Calculated properties

Task: estimate the AM05 result for Ba₃Sr₃Sn₂PbGe₃ [C2, monoclinic].
Answer: density of states within about 0.4 eV of the Fermi level 0.408 states/eV per atom

Q: What does DFT-PBEsol give for SrZnSi [P6₃/mmc, hexagonal] (remark: doubtful: the average over energy may be far from the value at the Fermi level itself, and can even change the other way)?
A: The density of states within about 0.4 eV of the Fermi level is 0.296 states/eV per atom.

Task: estimate the TM result for HfPd₃Ga₂ [P3̄m1, trigonal].
Answer: density of states within about 0.4 eV of the Fermi level 0.458 states/eV per atom

Task: estimate the DFT-PBEsol result for a neutral vacant Au site (14-fold site) in Ca₄Au₃Sb [I4/mmm, tetragonal] (32-site supercell) (remark: doubtful).
Answer: density of states within about 0.4 eV of the Fermi level 0.482 states/eV per atom

Q: What does HSE06+D3(BJ) give for 2H-NbS2 [P63/mmc]?
A: The density of states within about 0.4 eV of the Fermi level is 0.601 states/eV per atom.

Task: estimate the DFT-PBEsol result for a Pb substitutional on Nb (site 3 of 3) in NbSe₂ [P6̄m2, hexagonal] (site fraction 1/12).
Answer: density of states within about 0.4 eV of the Fermi level 0.718 states/eV per atom

Q: What does DFT-PBEsol give for a neutral vacant Ti site (15-fold site) in Ti₃Ni₂Si₃ [Cmcm, orthorhombic] (48-site supercell)?
A: The density of states within about 0.4 eV of the Fermi level is 0.668 states/eV per atom.

Q: What does DFT-PBEsol give for HfTiTe3 [P21/m]?
A: The density of states within about 0.4 eV of the Fermi level is 0.679 states/eV per atom.

Q: What does HSE12s give for Mg₃Au₂Zn₄ [C2/m, monoclinic]?
A: The density of states within about 0.4 eV of the Fermi level is 0.274 states/eV per atom.

Q: What does HISS give for a neutral vacant Sr site in Sr₂YRh₄Sb₃ [P4̄m2, tetragonal] (30-site supercell) (remark: doubtful: the average over energy may be far from the value at the Fermi level itself, and can even change the other way)?
A: The density of states within about 0.4 eV of the Fermi level is 0.448 states/eV per atom.

Task: estimate the DFT-HSE06 result for a Bi substitutional on Cu in güggenite (MgCu₂O₃) (x_Bi = 25%) (remark: doubtful: the cells may differ in a second way, such as a distortion that only some of them made, so their differences needn't come from the stated change).
Answer: density of states within about 0.4 eV of the Fermi level 0.211 states/eV per atom

Task: estimate the DFT-r2SCAN result for Mg substituting for Ca in Ca2Rh3Pt [R-3m] (1 in 8).
Answer: density of states within about 0.4 eV of the Fermi level 0.749 states/eV per atom

Task: estimate the HISS result for a Hg substitutional on Al (site 1 of 5) in TiAl₃ [I4/mmm, tetragonal] (x_Hg = 8.33%).
Answer: density of states within about 0.4 eV of the Fermi level 0.316 states/eV per atom

Task: estimate the optB88-vdW result for a Cl substitutional on P in TaCo₂P₂ [P3̄m1, trigonal] (site fraction 1/12).
Answer: density of states within about 0.4 eV of the Fermi level 0.620 states/eV per atom

Q: What does r2SCAN+D3(BJ) give for a B substitutional on C (next to 3 Ti and 3 V) in Ti₅V₃C₂N₂ [Cm, monoclinic] (site fraction 1/4)?
A: The density of states within about 0.4 eV of the Fermi level is 0.511 states/eV per atom.

Task: estimate the MGGAC result for a neutral Sc vacancy (12-fold site) in Sc3Si [Pnma] (32-atom cell).
Answer: density of states within about 0.4 eV of the Fermi level 1.018 states/eV per atom

Q: What does DFT-r2SCAN give for KNaZnCdBiSb [Cm, monoclinic]?
A: The density of states within about 0.4 eV of the Fermi level is 0.065 states/eV per atom and the energy of mixing from KNaCd2BiSb and KNaZn2BiSb in the P3m1 structure is 26.50 meV/atom.

Q: What does DFT (LDA) give for a Pt substitutional on Ni (site 2 of 4) in Sc₃Ni₇P₄ [C2/m, monoclinic] (site fraction 1/14)?
A: The density of states within about 0.4 eV of the Fermi level is 0.596 states/eV per atom.

Task: estimate the HSE12 result for a neutral Sn vacancy in RhPtPdSn [Pmmm] (32-atom cell).
Answer: density of states within about 0.4 eV of the Fermi level 0.612 states/eV per atom

Q: What does DFT (LDA) give for a neutral O interstitial in Co₇NiB₈ [Pm, monoclinic] (32-site supercell) (remark: doubtful: the average over energy may be far from the value at the Fermi level itself, and can even change the other way)?
A: The density of states within about 0.4 eV of the Fermi level is 0.402 states/eV per atom.

Q: What does HSE12s give for Sc₆Ge₂PTe₃ [C2/m, monoclinic]?
A: The density of states within about 0.4 eV of the Fermi level is 0.213 states/eV per atom.

Task: estimate the DFT-PBEsol result for CaIn6Sn [P4/mmm] (remark: doubtful).
Answer: density of states within about 0.4 eV of the Fermi level 0.431 states/eV per atom

Task: estimate the DFT-HSE06 result for V15Co [Cmmm] (remark: doubtful: it relaxed to a cell whose proportions differ from the given one's by over 8%).
Answer: density of states within about 0.4 eV of the Fermi level 0.900 states/eV per atom

Q: What does DFT (LDA) give for neutral antisite Te on the Ge sublattice (site 3 of 4) in Cu₂GeTe₃ [P1, triclinic] (24-site supercell)?
A: The density of states within about 0.4 eV of the Fermi level is 0.372 states/eV per atom.